{"formula": "CdZn2Al3La6", "sg": "Cmmm", "xc": "PET-MAD-S 1.6 (machine-learned potential)", "volume [Å³/atom]": 27.6}
{"formula": "MoWTaHf", "sg": "Cmm2", "xc": "PET-OMat-S (machine-learned potential)", "volume [Å³/atom]": 17.7}